Computed values

Task: estimate the SG4 result for Pd1 Pt2 (space group #12).
Answer: DOS within ~0.2 eV of EF 1.846 states/eV per atom